Calculated properties

According to PBE, Ag₃Cl₂F (No. 139) has a harmonic average of the effective mass of holes over crystal directions of 0.878 mₑ, a Hill shear modulus of 6.79 GPa, a polycrystalline Young's modulus (Hill) of 19.34 GPa, a C11 of 53.13 GPa, a C12 of 43.93 GPa and a C13 of 31.29 GPa.

At the LDA (VWN) level, MoSeTe (P63mc) shows a harmonic average of the effective mass of holes over crystal directions of 1.178 mₑ.